With HSE06 on r²SCAN+rVV10 geometries, we obtain for P42/nmc tetragonal Hf0.5Zr0.5O2, Gd on 12.5% of cation sites, compensating O vacancies on 3.12% of O sites (in-plane lattice fixed to the polar phase's (111) plane at -2% biaxial strain, most stable orientation of this phase, one Hf14Zr14Gd4O62 special quasirandom structure) (remark: not checked against measurements; the tetragonal cell is distorted, and is tetragonal only on average; nearer to cubic than to tetragonal; 4f levels left out) a ΔE_HOMO relative to the polar Pca2_1 film, aligned at the anions of -0.04 eV and a conduction band minimum relative to that of the polar Pca21 film (aligned at the anions) of 0.27 eV. With HSE06 on r²SCAN+rVV10 geometries, we obtain for P42/nmc tetragonal HfO2, Y on 6.25% of cation sites, compensating O vacancies on 1.56% of O sites (in-plane lattice fixed to the polar phase's (001) plane at +2% biaxial strain, most stable orientation of this phase, one Hf30Y2O63 special quasirandom structure) (remark: not checked against measurements; the tetragonal cell is distorted, and is tetragonal only on average) a ΔE_HOMO relative to the polar Pca2_1 film, aligned at the anions of -0.02 eV and a conduction band minimum relative to that of the polar Pca21 film (aligned at the anions) of 1.05 eV.